Simulation summary

We ran DD-PBE0 on HSE06 geometries on a pair made of a H interstitial defect and a Hf-for-Al substitution in aluminum nitride (AlN) (charge +1, spin 1/2, about Cs symmetry, nucleus: Al with 4 N at 1.88 to 1.90 Å, 3.91 Å from the atom with the most spin, mean of 2 alike) (remark: this charge is never the stable one) and found that its ∫(ρ↑ − ρ↓) dV over the atom's Voronoi cell is 0.013 electrons.